Compound & Symmetry & Method & Drude plasma frequency [eV] & rms band velocity at the Fermi level [×10⁵ m/s] & Resistivity–mean free path product (ρλ) [×10⁻¹⁶ Ω m²] & ω_p,min [eV] & ħω_p (max) [eV] & Resistivity scaling figure of merit ρλ for the best axis [×10⁻¹⁶ Ω m²] \\
\hline
monoclinic CaMgAg & C2/m & r2SCAN meta-GGA & 5.03 & 6.92 & 14.6 & 4.19 & 5.65 & 12.3 \\
trigonal Ca2Zn6Sn & P-3m1 & r2SCAN meta-GGA & 4.66 & 7.12 & 17.4 & 4.65 & 4.67 & 17.2 \\
Y2FeRh4B4 & Fmmm & r2SCAN meta-GGA & 2.88 & 4.83 & 29.4 & 2.83 & 2.96 & 28.9 \\
V2Ir3Ga & P4/mmm & r2SCAN meta-GGA & 4.11 & 3.95 & 13.8 & 3.94 & 4.19 & 13.2 \\